{"formula": "Mo", "sg": "Im-3m", "case": "ordered alloy with Cd substituting for 1 of 16 Mo atoms, neutral Mo15Cd cell of symmetry Pm-3m, in tension along [100], other stresses relaxed", "xc": "DFT (r2SCAN)", "true stress in tension at 1% strain [GPa]": 3.17, "true stress in tension at 2.5% strain [GPa]": 7.57, "true stress in tension at 5% strain [GPa]": 13.9, "true stress in tension at 7.5% strain [GPa]": 18.9, "true stress in tension at 10% strain [GPa]": 22.4, "true stress in tension at 11.2% strain [GPa]": 23.1}